First-principles data

amorphous SiO₂ with a methylated surface, used as a model of SiOCH, having 2.8 Si-CH₃ and 1.4 OH per square nanometer, H2 adsorbed on a full inhibitor layer of (dimethylamino)dimethyl(octyl)silane (bound by SiMe2(nOct)(NMe2) + H* → SiC10H23* + C2H7N; 0.7 per nm²), lateral cell area: 1.45 nm² | transition-state theory on r2SCAN+rVV10 (remark: this method missed its lab check on layers' densities and losses; one patch of a glass that a learned potential made; the slab may have a lower form) | log10 k_des (k_des in s⁻¹) for desorption of the intact molecule at 350 °C: 13.0 | log10 k_des (k_des in s⁻¹) for desorption of the intact molecule at 450 °C: 13.0
amorphous HfO₂ with 6.7 OH per 100 Å² of surface, tetrakis(dimethylamido)hafnium adsorbed on a full inhibitor layer of 1-octanethiol (bound by OctSH + OH* → C8H17S* + H2O; 4.2 per nm²), lateral cell area: 1.19 nm² | transition-state theory on HSE06-D3(BJ)//r2SCAN+rVV10 (remark: not checked against measurements; one patch of a glass that a learned potential made; with estimated vibrations) | log10 k_des (k_des in s⁻¹) for desorption of the intact molecule at 150 °C: 12.7
pristine (100) surface of TiN, SiH3(NSi2H6) adsorbed on a full inhibitor layer of aniline (bound by aniline → C6H6N* + ½ H2; 4.5 per nm²), lateral cell area: 1.78 nm² | transition-state theory on optB88-vdW//r2SCAN+rVV10 (remark: not checked against measurements; its electronic state is in doubt; with estimated vibrations) | log10 k_des (k_des in s⁻¹) for desorption of the intact molecule at 150 °C: 11.8 | log10 k_des (k_des in s⁻¹) for desorption of the intact molecule at 250 °C: 12.6
W(110) (clean surface), (diisopropylamino)silane adsorbed on a full inhibitor layer of butanethiol (bound by BuSH → C4H9S* + ½ H2; 6.1 per nm²), less one molecule per cell,, lateral cell area: 1.48 nm² | transition-state theory on optB88-vdW//r2SCAN+rVV10 (remark: not checked against measurements; the reference layer relaxed to a lower form; with estimated vibrations) | log10 k_des (k_des in s⁻¹) for desorption of the intact molecule at 150 °C: 10.8 | log10 k_des (k_des in s⁻¹) for desorption of the intact molecule at 250 °C: 12.1 | log10 k_des (k_des in s⁻¹) for desorption of the intact molecule at 350 °C: 13.0
Cu(111) (clean surface), pentakis(dimethylamido)tantalum adsorbed on a full inhibitor layer of aniline (bound by aniline → C6H6N* + ½ H2; 5.4 per nm²), less one molecule per cell,, lateral cell area: 1.48 nm² | transition-state theory on optB88-vdW//r2SCAN+rVV10 (remark: not checked against measurements; with estimated vibrations) | log10 k_des (k_des in s⁻¹) for desorption of the intact molecule at 150 °C: 10.4 | log10 k_des (k_des in s⁻¹) for desorption of the intact molecule at 250 °C: 12.2